Computed values

With r2SCAN, we obtain for the (100) surface of MnFeCo6 (Amm2) a surface energy of 2.44 J/m2. With r2SCAN, we obtain for a cubic ZnHg3S4(100) slab (P-43m) a surface energy of 0.22 J/m2. Calculations on the (010) surface of MnV2O5 (Cmcm) with r2SCAN+U yield a surface energy of 0.71 J/m2. Calculations on the (0001) surface of K2TeO3 (P-3) with r2SCAN (remark: may be polar) yield a surface energy of 0.56 J/m2. Calculations on a tetragonal SnRbTe2(211) slab (I4/mcm) with r2SCAN (remark: perhaps lowered by a distortion) yield a surface energy of 0.13 J/m2. Calculations on the (10-10) surface of Rb3As (P63/mmc) with r2SCAN+rVV10 yield a surface energy of 0.24 J/m2. With r2SCAN, we obtain for a cubic BiInTi6(100) slab (Pm-3) a surface energy of 1.54 J/m2. Calculations on an orthorhombic TiHf3N2(111) slab (Amm2) with r2SCAN yield a surface energy of 2.57 J/m2. Calculations on the (201) surface of U2Ir (C2/m) with r2SCAN yield a surface energy of 1.00 J/m2. Calculations on a cubic Zn2Ti3N(111) slab (P4_132) with r2SCAN yield a surface energy of 2.09 J/m2. Calculations on the (102) surface of ZrTiIr (Pnma) with r2SCAN yield a surface energy of 2.09 J/m2. Calculations on a chalcopyrite NaPN2(001) slab with r2SCAN yield a surface energy of 1.87 J/m2. Calculations on a cubic IrCr2(111) slab (Fd-3m) (no spin) with r2SCAN yield a surface energy of 3.73 J/m2. With r2SCAN+rVV10, we obtain for a tetragonal Pb2CsCl5(100) slab a surface energy of 0.31 J/m2. Calculations on a C14 Os2Y(10-11) slab with r2SCAN+rVV10 yield a surface energy of 2.59 J/m2. Calculations on a hexagonal Pb3Zr5(10-10) slab (P6_3/mcm) with r2SCAN yield a surface energy of 1.37 J/m2. With r2SCAN, we obtain for a monoclinic CdCu2SiSe3S(001) slab (Cm) a surface energy of 0.31 J/m2. With r2SCAN, we obtain for a tetragonal Mo2Ta(213) slab (I4/mmm) a surface energy of 3.28 J/m2. With r2SCAN, we obtain for a hexagonal Nb5Ge3B(21-30) slab (P6_3/mcm) a surface energy of 2.13 J/m2. Calculations on a tetragonal Ir2DySi2(001) slab (I4/mmm) (another cut) with r2SCAN yield a surface energy of 1.76 J/m2. With r2SCAN, we obtain for a cubic Pd2Zr4O(111) slab (Fd-3m) a surface energy of 1.82 J/m2. Calculations on an orthorhombic Cu2GeTeS2(011) slab (Imm2) with r2SCAN yield a surface energy of 0.36 J/m2. Calculations on an orthorhombic ZrBaTe3(100) slab (Pnma) with r2SCAN+rVV10 (remark: perhaps lowered by a distortion) yield a surface energy of 0.55 J/m2. Calculations on an orthorhombic MoUC2(110) slab (Pnma) with PBEsol yield a surface energy of 2.77 J/m2. Calculations on a trigonal ZrBaTeO6(10-13) slab (P-31c) with r2SCAN (remark: may be polar) yield a surface energy of 0.97 J/m2. With r2SCAN+rVV10, we obtain for a monoclinic NbTe2(001) slab (P2_1/m) a surface energy of 0.20 J/m2. Calculations on a monoclinic AlF3(001) slab (C2/m) with r2SCAN yield a surface energy of 0.03 J/m2. With r2SCAN, we obtain for a tetragonal Ni6GeSi(113) slab (P4/mmm) (no spin) a surface energy of 2.17 J/m2. Calculations on a rhombohedral Ir13Mn4Nd2(0001) slab (R3m) with r2SCAN yield a surface energy of 2.13 J/m2. With r2SCAN+rVV10, we obtain for the (310) surface of BaBiO3 (Pm-3m) (remark: perhaps lowered by a distortion) a surface energy of 0.72 J/m2. With r2SCAN, we obtain for a hexagonal SnNi(10-10) slab (P6_3/mmc) (no spin) a surface energy of 1.27 J/m2. Calculations on a triclinic V7TaLa8O32(111) slab (P1) with r2SCAN yield a surface energy of 0.55 J/m2.